DFT results

r2SCAN ΔSCF gives Mg_{Hf} in monoclinic hafnium dioxide (space group #14) (charge 0, atom: Mg with 7 O at 2.03 to 2.33 Å, part of the defect) (remark: such values missed their lab check, which had only other elements; the frozen core may make Mg's shifts 10 to 20% too large) a Mg 2p core-level binding energy shift relative to substitutional Mg on the Hf site in charge state -2 of 0.59 eV, a Mg 2p BE shift due to initial-state effects, relative to the Mg-on-Hf defect at q = -2 of 0.59 eV and a final-state screening term in ΔEB(Mg 2p) relative to Mg_Hf(q = -2) of 0.00 eV.
PBEsol ΔSCF on r2SCAN geometries predicts that V_{O} in B1 magnesia (charge 0, atom: Mg with 5 O at 2.09 to 2.11 Å, 2.1 Å from the defect) (remark: such values missed their lab check, which had only other elements; the frozen core may make Mg's shifts 10 to 20% too large) has a Mg 2p core-level shift (CLS) referenced to the ideal bulk crystal of -0.31 eV.
r2SCAN ΔSCF predicts that the Mg_{Si}–P_{Si} pair in beta-trisilicon tetranitride (charge -1, atom: Mg with 4 N at 1.93 to 1.98 Å, part of the defect) (remark: such values missed their lab check, which had only other elements; the frozen core may make Mg's shifts 10 to 20% too large) has a Mg 2p core-level binding energy shift relative to substitutional Mg on the Si site in charge state -2 of 0.72 eV, a Mg 2p BE shift due to initial-state effects, relative to the Mg-on-Si defect at q = -2 of 0.72 eV and a final-state screening term in ΔEB(Mg 2p) relative to Mg_Si(q = -2) of 0.00 eV.
HSE06 ΔSCF on r2SCAN geometries predicts that Mg on Zn's site next to Na on Zn's site in wurtzite ZnO (space group P63mc) (charge -1, atom: Mg with 4 O at 1.91 to 1.97 Å, part of the defect) (remark: such values missed their lab check, which had only other elements; the frozen core may make Mg's shifts 10 to 20% too large) has a Mg 2p core-level binding energy shift relative to substitutional Mg on the Zn site in charge state 0 of -0.58 eV.
PBEsol ΔSCF on r2SCAN geometries predicts that the Mg_{Zn}–F_{i} pair in indium gallium zinc oxide (space group #10) (Ga and Zn ordered in rows, charge -1, atom: Mg with 1 F at 1.91 Å and 5 O at 2.01 to 2.21 Å, part of the defect) (remark: such values missed their lab check, which had only other elements; the frozen core may make Mg's shifts 10 to 20% too large) has a Mg 2p core-level binding energy shift relative to substitutional Mg on the Zn site in charge state 0 of -0.40 eV.